Computed values

ZrFeCo4 (space group F-43m) / GAM / density of states N(E) averaged over approximately E_F ± 0.2 eV: 1.095 states/eV per atom / degree of spin polarisation around E_F: -65.49 % / largest atomic spin magnetic moment: 2.952 Bohr magnetons
Ti2PtNiCu2Al2 (space group P-4m2) / BEEF-vdW / density of states N(E) averaged over approximately E_F ± 0.2 eV: 0.488 states/eV per atom
intermetallic VNi (space group P4/mmm) / WC / density of states N(E) averaged over approximately E_F ± 0.2 eV: 0.941 states/eV per atom / average Fermi velocity: 3.624 10⁵ m/s
Bi2RuFeO6 (space group P4/mmm), at 5 GPa / OFR2 / density of states N(E) averaged over approximately E_F ± 0.2 eV: 0.392 states/eV per atom / degree of spin polarisation around E_F: -56.86 % / largest atomic spin magnetic moment: 3.492 Bohr magnetons
Mg3Cu3P4 (space group P-43m) / r2SCAN+rVV10 / density of states N(E) averaged over approximately E_F ± 0.2 eV: 0.499 states/eV per atom
Ti3VWN5 (titanium vanadium tungsten nitride) (space group R3m) / TM / density of states N(E) averaged over approximately E_F ± 0.2 eV: 0.484 states/eV per atom
CaAuAs (calcium gold arsenide) (space group I41md) / PBEsol / density of states N(E) averaged over approximately E_F ± 0.2 eV: 0.330 states/eV per atom / total-energy difference E − E_P-6m2: 38.09 meV per atom
tetragonal palladium(II) fluoride, TiO2 (rutile) type input geometry / rSCAN / density of states N(E) averaged over approximately E_F ± 0.2 eV: 0.852 states/eV per atom
tin telluride (space group Pm-3m) / HSE12 / density of states N(E) averaged over approximately E_F ± 0.2 eV: 0.482 states/eV per atom / average Fermi velocity: 8.984 10⁵ m/s
AuIn3Bi3 (space group Fmm2), on the lattice of CuIn3Bi3 / HSE06 / density of states N(E) averaged over approximately E_F ± 0.2 eV: 0.377 states/eV per atom
LaRhSiP (space group P4/nmm) / r2SCAN / density of states N(E) averaged over approximately E_F ± 0.2 eV: 0.395 states/eV per atom / Hill-averaged shear modulus G_H: 59.48 GPa / VRH-averaged elastic modulus E: 150.3 GPa / stiffness matrix element C11: 196.5 GPa / stiffness matrix element C12: 95.92 GPa / stiffness matrix element C13: 53.65 GPa
InNbS3 (indium niobium sulfide) (space group P21/m), (100) biaxial strain, ε = -1% / r2SCAN+D3(BJ) / density of states N(E) averaged over approximately E_F ± 0.2 eV: 0.198 states/eV per atom / ΔE vs. the undeformed cell: 1.756 meV per atom / average in-plane stress (σ_xx + σ_yy)/2 (tensile > 0): -1.329 GPa
Cu4Zn5 (space group I4/mmm) / SOGGA / density of states N(E) averaged over approximately E_F ± 0.2 eV: 0.215 states/eV per atom
ordered Ta0.2Nb0.8N (space group R-3m), at p = 3 GPa / LDA / density of states N(E) averaged over approximately E_F ± 0.2 eV: 0.470 states/eV per atom
Ca2NiAu3Ga4 (space group P-4m2) / WC / density of states N(E) averaged over approximately E_F ± 0.2 eV: 0.451 states/eV per atom
intermetallic NdAuAl (space group P-62m) / v2-sregTM (remark: doubtful) / density of states N(E) averaged over approximately E_F ± 0.2 eV: 1.123 states/eV per atom
Cu4P2BrCl (space group I-4) / vdW-DF2 / density of states N(E) averaged over approximately E_F ± 0.2 eV: 0.424 states/eV per atom
AuSi4As2 (space group C2/m), lattice parameters set to AuSi4P2 values / HSE03+SOC / density of states N(E) averaged over approximately E_F ± 0.2 eV: 0.239 states/eV per atom
intermetallic Cu4NiAl5 (space group P4/mmm) / HSE06 / density of states N(E) averaged over approximately E_F ± 0.2 eV: 0.191 states/eV per atom
intermetallic Fe6PtPd (space group Fm-3m) / PBEsol / density of states N(E) averaged over approximately E_F ± 0.2 eV: 1.046 states/eV per atom / degree of spin polarisation around E_F: -64.11 % / largest atomic spin magnetic moment: 2.682 Bohr magnetons
Ba2SrIrS6 (space group Fm-3m) / PBEsol (remark: doubtful: a missing or small moment may come from starting with too little spin, or none) / density of states N(E) averaged over approximately E_F ± 0.2 eV: 1.295 states/eV per atom
Ti2ReS3Se3 (space group Cm) / r2SCAN+SOC / density of states N(E) averaged over approximately E_F ± 0.2 eV: 0.223 states/eV per atom
intermetallic Ni4IrCu2 (space group C2/m) / WC / density of states N(E) averaged over approximately E_F ± 0.2 eV: 1.418 states/eV per atom
kotulskite (palladium monotelluride), applied [1-100]–[0001] shear of +1.5% / PBEsol / density of states N(E) averaged over approximately E_F ± 0.2 eV: 0.475 states/eV per atom / average Fermi velocity: 5.996 10⁵ m/s / ΔE vs. the undeformed cell: 0.218 meV per atom / shear stress τ: 0.295 GPa
Nb3CoNi2Si3 (niobium cobalt nickel silicide) (space group P3m1), (0001) biaxial strain, ε = -0.5% / v2-sregTM (remark: doubtful: the average over energy may be far from the value at the Fermi level itself, and can even change the other way) / density of states N(E) averaged over approximately E_F ± 0.2 eV: 0.525 states/eV per atom
CaRuFeP2 (calcium ruthenium iron phosphide) (space group I-4m2) / HSE06 / density of states N(E) averaged over approximately E_F ± 0.2 eV: 0.221 states/eV per atom
TaCo4Au (space group F-43m) / HSE06 / density of states N(E) averaged over approximately E_F ± 0.2 eV: 0.559 states/eV per atom / degree of spin polarisation around E_F: -22.10 % / largest atomic spin magnetic moment: 2.069 Bohr magnetons
Mg4RhPd2Ag (space group R-3m), +1.5% biaxial strain in the (11-20) plane / vdW-DF2 / density of states N(E) averaged over approximately E_F ± 0.2 eV: 0.413 states/eV per atom
intermetallic WCu3 (space group P4/mmm) / BEEF-vdW / density of states N(E) averaged over approximately E_F ± 0.2 eV: 0.556 states/eV per atom / average Fermi velocity: 4.803 10⁵ m/s
CoCu4In (space group F-43m) / PBEsol / density of states N(E) averaged over approximately E_F ± 0.2 eV: 0.781 states/eV per atom / degree of spin polarisation around E_F: -51.07 % / largest atomic spin magnetic moment: 1.087 Bohr magnetons
BaPbRhGe2 (space group I4mm) / LDA (VWN) / density of states N(E) averaged over approximately E_F ± 0.2 eV: 0.390 states/eV per atom
SrMg2InGe (strontium magnesium indium germanide) (space group I4mm), at p = 3 GPa / MS-B86bl / density of states N(E) averaged over approximately E_F ± 0.2 eV: 0.256 states/eV per atom